Calculated properties

At the VASP (RPBE) level, Ni₃Pd-covered Ni(111) subjected to +2% strain at T = 50 °C shows a minimum site-exchange energy with the second layer of 0.56 eV, a ΔE for CO adsorption of -1.38 eV, a C-O stretch freq. (CO, top site) of 2037 cm^-1 and a θ_CO of 0.50 ML.
According to DFT-r2SCAN, Ba₃Sc₂O₅I₂ [I4/mmm, no. 139] (remark: without LO-TO splitting) has a top zone-centre optical mode of 748 cm^-1.
At the DFT-r2SCAN level, CaY₄Pd₂Bi [I4/mcm, no. 140] shows a calculated energy gap of 0.00 eV.
According to DD-r2SCANH with spin-orbit coupling, Cs₂SnO₃ [Cmcm, no. 63] has a calculated energy gap of 5.69 eV.
According to DFT-HSE06, LiBaSb [P6₃/mmc, no. 194] has a calculated smallest direct gap of 1.45 eV.
According to a calculation of Eu²⁺'s light (r2SCAN+U ΔSCF and a learned potential's force constants), cubic K2SiF6 [Fm-3m] has an emission linewidth of Eu²⁺ at T = 300 K of 282 meV.
According to our DFT code (PBE), Pt/Rh(111) at 160 °C and 100 Pa has a minimum site-exchange energy with the second layer of 0.29 eV, an O + H barrier height of 0.77 eV, a barrier height for OH + H of 0.20 eV and a log10 of the cleaning time in s of -3.08.
According to DFT-r2SCAN, TlCu₃Se₂ [R3m, no. 160] has an average volume per atom of 20.5 Å^3/atom.